Calculated properties

When isopropoxodimethylaluminium adsorbed on a full inhibitor layer of acetic acid (bound by AcOH + OH* → C2H3O2* + H2O; 3.4 per nm²) on non-crystalline SiO₂ with 4.1 surface OH groups per square nanometer (1.45 nm² supercell) is calculated with HSE06-D3(BJ)//r²SCAN+rVV10 (remark: not checked against measurements; one patch of a glass that a learned potential made; the slab has a lower form), the molecular adsorption energy (negative if bound) is -1.44 eV.
We ran rev-vdW-DF2 on I_Si in δ-Ni₂Si(100) (Ni termination, depth 3.5 Å) (unit cell with b < a < c, I leaves the site during geometry optimization) (remark: this method missed its lab check on pure metals; the clean slab may be magnetic; a host atom moved far off its site) and found that its E_sub (I from HI(g) − ½H₂(g), Si to Si(s)) is 3.40 eV.
We ran DD-r²SCAN on a substitutional palladium impurity at the hafnium site (Pd_Hf) in monoclinic HfO₂ (total spin moment of 1 μB in the -3 charge state and 0 μB in the -4 charge state) (remark: it has rearranged away from the named sites; a lower electronic state was found; one vibration describes it poorly; the host also self-traps holes; such values missed their lab check) and found that its PL FWHM (0 K, hole capture, initial charge -4) is 0.41 eV.
When a substrate-free ZrO₂ film with a thickness of 4 cation layers, cut parallel to the (011) plane of the polar Pca21 crystal (polar axis along c, 3 H₂O adsorbed on each surface and 1 H⁺ transferred from the positive to the negative surface per 38 Å² cell) is calculated with r²SCAN+rVV10 (remark: not checked against measurements), the ⟨q_Bader⟩ of cations in cation layer 1 (numbered from the surface that P points to) is 2.67 e, the ⟨q_Bader⟩ of cations in cation layer 2 (numbered from the surface that P points to) is 2.68 e, the ⟨q_Bader⟩ of cations in cation layer 3 (numbered from the surface that P points to) is 2.68 e and the ⟨q_Bader⟩ of cations in cation layer 4 (numbered from the surface that P points to) is 2.67 e.
When t-phase HfO₂ (P42/nmc) with 18.8% Ga (cation-site basis) and 4.69% compensating O vacancies (O-site basis) (zero external stress, random alloy modelled by one Hf₂₆Ga₆O₆₁ SQS) is calculated with HSE06 hybrid DFT (remark: not checked against measurements; the tetragonal cell is distorted, and is tetragonal only on average), the computed Eg (counting any defect levels) is 5.66 eV.
When the reaction RhH(CO)₄(g) + e⁻ → Rh(CO)₄⁺(g) + H⁻(g) + e⁻ is calculated with ωB97M-V//ωB97X-D3(BJ) (remark: not checked against measurements; far from the other functionals), the thermodynamic energy threshold E_thr at 0 K is 8.55 eV.
We ran transition-state theory on HSE06-D3(BJ)//r²SCAN+rVV10 on the reaction Si2H6(g) + H* → SiH3* + SiH4(g) (exchange with a surface group; the molecule's Si atom gives one of its own H atoms to the leaving group, and takes the surface's) at a surface Si atom that is rebonded to a step on hydrogen-passivated silicon (001) 2×1 surface having SB steps with rebonded edge atoms (4.73 nm² surface cell) (remark: not checked against measurements) and found that its log10 of the number of barrier crossings per second per free site from the gas at 1 Torr, 400 °C is -7.6, its log10 of the number of barrier crossings per second per free site from the gas at 1 Torr, 600 °C is -5.1, its log10 of the number of barrier crossings per second per free site from the gas at 1 Torr, 800 °C is -3.6, its log10 of the number of barrier crossings per second per free site from the gas at 1 Torr, 1000 °C is -2.5, its log10 of the rate constant in s⁻¹ from the adsorbed state at 400 °C is -1.0 and its log10 of the rate constant in s⁻¹ from the adsorbed state at 600 °C is 2.2.
We ran binary-encounter-Bethe (BEB) theory on Hartree-Fock orbitals with an ωB97M-V threshold on gaseous NbMe3 (name: trimethylniobium) (remark: not checked against measurements; Hartree-Fock's electronic state may differ from DFT's) and found that its kiz (Maxwellian, Te = 2 eV) is 8.1e-16 m³/s, its kiz (Maxwellian, Te = 3 eV) is 4.8e-15 m³/s, its kiz (Maxwellian, Te = 5 eV) is 2.5e-14 m³/s and its kiz (Maxwellian, Te = 10 eV) is 1.2e-13 m³/s.
We ran HSE06 on r²SCAN geometries on an O atom (bonded to 2 In, 1 Ga and 1 Zn; 3.03 Å from the defect) at an O vacancy (charge 0; the missing O was bonded to 2 In and 1 Ga; nearest metals Ga at 1.9 Å, In at 1.9 Å, In at 2.4 Å, Zn at 3.3 Å and Zn at 3.4 Å) in a-InGaZnO₄ at a low density of 4.75 g/cm³ (remark: such values missed their lab check; a learned potential made the glass; the structure isn't a minimum in HSE06) and found that its ¹⁷O quadrupole coupling C_Q (eQV_zz/h) is -2.42 MHz.
When the gas-phase dissociative electron attachment e⁻ + Rh(hfac)(C2H4) → Rh(hfac)⁻ + C2H4 (hfac: hexafluoroacetylacetonato) is calculated with r²SCAN-D4//ωB97X-D3(BJ) (remark: not checked against measurements), the thermodynamic energy threshold E_thr at 0 K is 0.12 eV.
When initially clean w-ZnO(101̄0) after exchanging 1.5 O per nm² for 2 Cl each (1.34 nm² surface cell) is calculated with HSE06//r²SCAN+rVV10, the vacuum potential energy step change from the unmodified surface, relative to the deep-slab potential is 0.59 eV.
When the rhodium interstitial (Rhᵢ) in corundum (Al₂O₃) (μ_tot(q = +3) = 0 μB, μ_tot(q = +2) = 1 μB, q = +2 in a metastable atomic configuration) is calculated with HISS (remark: this method missed its lab check), the transition level ε(+3/+2) measured from the VBM is 4.19 eV and the transition level ε(+3/+2) measured down from the CBM is 5.26 eV.
We ran B2GP-PLYP-D3(BJ)//ωB97X-D3(BJ) on the gas-phase dissociative electron attachment e⁻ + ZrEtCl3 → ZrCl3⁻ + C2H5 (remark: not checked against measurements; a ground state's spin is unsure; spin-contaminated) and found that its thermodynamic energy threshold E_thr at 0 K is 1.55 eV.
When the gas-phase reaction CHF3 → CHF2 + F is calculated with CCSD(T)//PBE0-D3(BJ), the bond strength as the dissociation enthalpy at T = 298 K is 527.9 kJ/mol.
When CH₄ on Al/Rh-terminated RhAl(110) is calculated with detailed balance with unit sticking on optB88-vdW//rev-vdW-DF2 (remark: the same calculation in rev-vdW-DF2 missed its lab check on binding energies), the log10 of the desorption rate constant in s⁻¹ at 200 °C is 11.0, the log10 of the desorption rate constant in s⁻¹ at 300 °C is 11.1 and the log10 of the desorption rate constant in s⁻¹ at 400 °C is 11.1.
We ran HSE06-D3//r²SCAN+rVV10 on pyridine adsorbed on bare α-MoO3(010) (adsorbed without dissociation, 0.77/nm²) and found that its ΔE_ads (negative means binding) is -0.36 eV.
We ran rev-vdW-DF2 on the reaction SiH2OC(CH3)(CHC(CH3)(O))* → SiHOC(CH3)(CHC(CH3)(O))* + H* on Ni/Si-terminated NiSi(010) (axes b < a < c) and found that its Si-H bond length in the transition state (breaking bond) is 2.34 angstrom, its modulus of the imaginary harmonic frequency of the transition structure on a rigid slab is 435 1/cm, its net Bader charge of the adsorbate at the transition state is -1.81 e and its ZPE correction to the forward barrier is -0.06 eV.
We ran HSE06 on r²SCAN geometries on an O atom (bonded to 1 In and 3 Zn; 3.87 Å from the defect) at an O vacancy holding one H (charge +1; as H on metal; the missing O was bonded to 1 In, 1 Ga and 1 Zn; nearest metals Ga at 1.8 Å, In at 2.1 Å, Zn at 2.4 Å, In at 3.2 Å and Zn at 3.3 Å) in amorphous In-Ga-Zn oxide (In:Ga:Zn = 4:2:3) (remark: such values missed their lab check; a learned potential made the glass; the sign means little, as η is near 1) and found that its ¹⁷O quadrupole coupling C_Q (eQV_zz/h) is -1.60 MHz.
We ran HSE06 on r²SCAN geometries on an O atom (bonded to 1 In and 2 Ga; 2.65 Å from the defect) at an O vacancy (charge +2; the missing O was bonded to 2 In and 1 Ga; nearest metals In at 2.4 Å, Ga at 2.6 Å, Ga at 2.8 Å, In at 3.0 Å and Ga at 3.2 Å) in amorphous indium gallium zinc oxide with an atomic ratio of In:Ga:Zn = 1:2:1 (remark: such values missed their lab check; a learned potential made the glass) and found that its ¹⁷O quadrupole coupling C_Q (eQV_zz/h) is 4.55 MHz.
We ran scalar-relativistic r²SCAN on the technetium–barium neutral-atom pair in isolation (lowest-energy state found, ratio of the interatomic potential to the unscreened nuclear repulsion) (remark: not checked against measurements; r2SCAN's free Tc atom has a configuration that isn't the lowest in CCSD(T)) and found that its screening function at r = 1.1 Å is 0.00537, its screening function at r = 1.2 Å is 0.00375, its screening function at r = 1.3 Å is 0.00259, its screening function at r = 1.4 Å is 0.00174, its screening function at r = 1.5 Å is 0.00113 and its screening function at r = 1.6 Å is 0.000707.
When the reaction H2* → 2 H* on Al-terminated RuAl(100) precovered with 14.9 F per nm² (surface cell area 1.07 nm²) is calculated with r²SCAN+rVV10//rev-vdW-DF2 (remark: the same calculation in rev-vdW-DF2 missed its lab check on clean surfaces' barriers; the surface itself rearranges), the activation barrier relative to the adsorbed reactant is 1.55 eV, the reverse activation barrier from the separately adsorbed products is 2.49 eV, the transition-state energy referenced to the vapor-phase reactant is 1.49 eV and the coverage-induced shift of the transition-state energy from its clean-surface value, both relative to the gas phase is 0.69 eV.
When a substrate-free Hf₀.₅Zr₀.₅O₂ film with a thickness of 8 cation layers, cut parallel to the (011) plane of the polar Pca21 crystal (polar axis c, Hf and Zr in alternate planes, at +3% biaxial strain, with 1 × (OH⁻ added on the positive face and H⁺ added on the negative face) per 40 Å² cell) is calculated with r²SCAN+rVV10 (remark: not checked against measurements), the ⟨q_Bader⟩ of cations in cation layer 1 (numbered from the surface that P points to) is 2.62 e, the ⟨q_Bader⟩ of cations in cation layer 2 (numbered from the surface that P points to) is 2.65 e, the ⟨q_Bader⟩ of cations in cation layer 3 (numbered from the surface that P points to) is 2.66 e, the ⟨q_Bader⟩ of cations in cation layer 4 (numbered from the surface that P points to) is 2.67 e, the ⟨q_Bader⟩ of cations in cation layer 5 (numbered from the surface that P points to) is 2.67 e and the ⟨q_Bader⟩ of cations in cation layer 6 (numbered from the surface that P points to) is 2.66 e.
When surface-bound NH₃ on the (101̄5) facet of ruthenium (surface cell area 1.35 nm²) is calculated with rev-vdW-DF2, the average E_ads at 0.7 adsorbates/nm², negative for exothermic adsorption is -1.35 eV, the average E_ads at 3.0 adsorbates/nm², negative for exothermic adsorption is -1.16 eV, the average E_ads at 4.4 adsorbates/nm², negative for exothermic adsorption is -1.02 eV and the average E_ads at 5.9 adsorbates/nm², negative for exothermic adsorption is -0.94 eV.
We ran r²SCAN on r²SCAN+rVV10 geometries on the reaction Si-O + H2O → Si-OH + H-O of one molecule with one Si-O bond in vitreous Al₂SiO₅ (one site chosen for a low-lying TS, bond length 1.61 Å, attacked Si neighbors: 4 O, leaving O neighbors: 1 Si + 1 Al, Si–O–Al angle: 122°) (remark: the same calculation in r2SCAN+rVV10 missed its lab check on reaction energies; a learned potential made the glass; other bonds change too; the search is unsure in glasses with a metal; the attacked bond doesn't fully break) and found that its net reaction energy E_rxn (reference: molecule in vacuum and empty glass matrix, negative values favorable) is -0.31 eV.
We ran r²SCAN+rVV10//rev-vdW-DF2 on the reaction Ir(EtCp)(chd)* → Ir(cyclo[C(CHCH3)CHCHCHCH])(chd)* + H* on Ir(111) precovered with 1.2 (EtCp) per nm² (1.61 nm² cell, chd: 1,3-cyclohexadiene) (remark: the same calculation in rev-vdW-DF2 missed its lab check on clean surfaces' barriers) and found that its activation barrier relative to the adsorbed reactant is 0.74 eV and its coverage-induced shift of the transition-state energy from its clean-surface value, both relative to the gas phase is 0.49 eV.
When the product complex of the gas-phase reaction Al(CH3CH(CH3)O)(CH3)2 + Si(OH)2(OSiH3)2 → Al(OSi(OH)(OSiH3)2)(CH3)2 + CH3CH(CH3)OH (singlet; second reactant: a molecular model of a geminal silanol; surface modeled: silica) is calculated with ωB97M-V//ωB97X-D3(BJ) (remark: not checked against measurements), the H − H(separated reactants) at 298 K is -153.8 kJ/mol.
When antipolar orthorhombic (Pbca) HfO2 with Gd on 6.25% of the cation sites, Ti on 3.12% of the cation sites and compensating vacancies on 1.56% of the O sites (stress-free, one quasi-random Hf29Gd2TiO63 cell) is calculated with DFT-LDA (remark: not checked against measurements), the shortest axis of the pseudocubic unit cell is 4.981 angstrom, the intermediate-length cell edge in the pseudocubic setting is 5.008 angstrom and the length of the longest pseudocubic cell edge is 5.189 angstrom.
When single Mo atom on suspended h-BN monolayer with a tetravacancy centred on one N whose 6 edge atoms are each terminated by one H is calculated with HSE06+rVV10 on r²SCAN+rVV10 geometries (remark: the same calculation in r2SCAN+rVV10 missed its lab check), the relative energy of the permeation transition state (reference: isolated atom) is 1.62 eV and the energy difference between the penetration transition state and an adatom on the pristine sheet, positive if the transition state is higher is 1.85 eV.
When gaseous IrHF3 (name: trifluorohydridoiridium) is calculated with ωB97M-V//ωB97X-D3(BJ), the ΔE_relax (anion, neutral geometry → anion geometry) is -1.25 eV.
When W migration by the vacancy mechanism in Mo2N in I41/amd (on Mo's site, paired with a vacancy of Mo) is calculated with PBEsol on r²SCAN geometries (remark: the same calculation in r2SCAN missed its lab check; the host's order may not be its lowest; the perfect host can distort, which makes this less sure; may not be converged with the cell's size; a lower path may be missing), the Q at fixed vacancy concentration is 2.87 eV.
We ran ωB97M(2)//PBE0-D3(BJ) on the gas-phase reaction SeH(OiPr) → SeH2 + Me2CO (remark: not checked against measurements) and found that its enthalpy of reaction at 298 K is -53.1 kJ/mol.
We ran harmonic transition-state theory on RPBE//rev-vdW-DF2 on NH₂* decomposition into NH* and H* on rhodium (111) precovered with 7.9 NH nm⁻² (surface cell area 1.01 nm²) (remark: the layer rearranges into a higher form than its reference, and a lower one may exist; the barrier may be too high, as the path starts above the reactants' lowest state) and found that its decadic logarithm of the forward rate coefficient in s⁻¹ at 200 °C is -2.2, its decadic logarithm of the forward rate coefficient in s⁻¹ at 300 °C is 0.5 and its decadic logarithm of the forward rate coefficient in s⁻¹ at 400 °C is 2.4.